DFT (PBEsol) run on PdTaV in P4mm finished: density of states within about 0.2 eV of the Fermi level = 0.906 states/eV per atom